{"formula": "hydroxylated α-cristobalite SiO₂(101) (single silanols, 4.9 OH/nm²)", "case": "reaction O-W(NtBu)2(NMe2)* + NH2 → O-W(NtBu)2(NMeCH2)* + NH3 (hydrogen abstraction by a radical; following O-H* + W(NtBu)2(NMe2)2 → O-W(NtBu)2(NMe2)* + HNMe2; the grafted W is bonded to one O of the surface), simulation cell of area 1.63 nm²", "xc": "r2SCAN+rVV10", "remark": "charges from the smooth valence density", "Bader charge of the reacting C atom at the transition state [e]": 0.31, "Bader charge of the reacting H atom at the transition state [e]": 0.20, "Bader charge of the reacting N atom at the transition state [e]": -0.97}
{"formula": "GaN(0001) with co-adsorbed H on surrounding sites", "case": "reaction NH3(g) + C2H5* → NH2* + C2H6(g) (exchange with a surface group; the molecule's H atom bonds to the surface group's C atom, and the rest of the molecule stays on the surface) at a surface Ga atom, H on 3 of every 4 surface atoms, including a neighbouring Ga, 1.05 nm² slab cell", "xc": "r2SCAN+rVV10", "Bader charge of the reacting C atom at the transition state [e]": -0.40, "Bader charge of the reacting H atom at the transition state [e]": 0.34}